When a neutral vacancy in fcc Cu (27-atom cell, chemical potentials of the pure elements) is calculated with GGA-PBE (remark: doubtful: it includes the strain energy of another functional's geometry), the defect formation energy is 1.2 eV. As measured, Cu (fcc, Fm-3m) has a vacancy formation energy of 1.17 eV (differential dilatometry).
We ran SevenNet-0 (machine-learned potential) on a neutral Ti-on-Zr antisite defect in ZrTiNO in R3m, #160 (28-atom cell, chemical potentials of the pure elements) and found that its defect formation energy is -0.3 eV.
When a neutral Sb-on-Ga antisite defect (next to 1 P and 3 Sb) in In2GaP2Sb in P3m1, #156 (36-atom cell, chemical potentials of the pure elements) is calculated with GGA-PBEsol, the defect formation energy is 2.1 eV.
We ran PET-OMat-S (machine-learned potential) on a neutral Nb vacancy in NbPtSSe3 in P3m1, #156 (24-atom cell, chemical potentials of the pure elements) (remark: doubtful: it includes the strain energy of another functional's geometry) and found that its defect formation energy is 3.5 eV.
When a neutral Sb vacancy in PbSb2O6 in P-31m, #162 (27-atom cell, chemical potentials of the pure elements) is calculated with r2SCAN meta-GGA, the defect formation energy is 12.6 eV.
We ran r2SCAN meta-GGA on a neutral P vacancy (next to 3 Al and 1 Ga) in ordered Ga0.2Al0.8P in Imm2, #44 (30-atom cell, chemical potentials of the pure elements) and found that its defect formation energy is 4.5 eV.
When a neutral P vacancy (site 3 of 4) in InAl2P3 in Pmm2, #25 (24-atom cell, chemical potentials of the pure elements) is calculated with SevenNet-l3i5 (machine-learned potential), the defect formation energy is 3.3 eV.
When a neutral In vacancy (site 3 of 3) in ScIn3Al2N6 in P3m1, #156 (36-atom cell, chemical potentials of the pure elements) is calculated with GGA-PBE (remark: doubtful: it includes the strain energy of another functional's geometry), the defect formation energy is 5.8 eV.
We ran PET-OMAD-S (machine-learned potential) on a neutral Y vacancy (site 1 of 2) in a sheet of ordered YCI0.5Br0.5 (24-atom cell, chemical potentials of the pure elements) and found that its defect formation energy is 4.7 eV.
When a neutral Mg vacancy in BaSrMgTeO6 in F-43m, #216 (40-atom cell, chemical potentials of the pure elements) is calculated with SevenNet-l3i5 (machine-learned potential), the defect formation energy is 7.7 eV.
When a neutral Na vacancy in Na2Ti2Sb2O in I4/mmm, #139 (35-atom cell, chemical potentials of the pure elements) is calculated with r2SCAN+rVV10 (remark: doubtful: it includes the strain energy of another functional's geometry), the defect formation energy is 1.1 eV.
We ran r2SCAN+D3(BJ)-ATM on a neutral S vacancy in TaMoS2Se2 in P-6m2, #187 (24-atom cell, chemical potentials of the pure elements) and found that its defect formation energy is 3.0 eV.
We ran PET-OMat-S (machine-learned potential) on a neutral Si vacancy (13-fold site) in Ru5Si3 in Pbam (32-atom cell, Si-rich) and found that its defect formation energy is 3.5 eV.
We ran DFT-LDA on a neutral Sn-on-Te antisite defect in NaCl-type SnTe (32-atom supercell, Sn-rich conditions) (remark: doubtful: it includes the strain energy of another functional's geometry) and found that its defect formation energy is 0.6 eV.
We ran GGA-PBE on a neutral S-on-Se antisite defect (site 1 of 2) in ordered PbS0.25Se0.75 in Pmmm, #47 (32-atom cell, chemical potentials of the pure elements) (remark: doubtful: it includes the strain energy of another functional's geometry) and found that its defect formation energy is 0.0 eV.
We ran MACE-MPA-0 (machine-learned potential) on a neutral Ti-on-Si antisite in Ti3Co3GeSi2 in P31m (27-atom cell, from the pure elements) and found that its defect formation energy is 2.8 eV.